Calculations on SnPbSi4C5Ge (Cm) with LDA (remark: doubtful: the cell and its end members may not have kept one structure) yield an energy of mixing from Sn2Si4C5Ge and Pb2Si4C5Ge in the Cm structure of 20.22 meV/atom.